Simulation summary

r²SCAN predicts that La2In3Sn in Cm has an average La-site bond length (16 nearest neighbors) of 3.717 angstrom.